First-principles data

Compound, Symmetry, Method, Calculated band gap [eV]
rhombohedral Fe2IrB3, R32, HISS, 0.00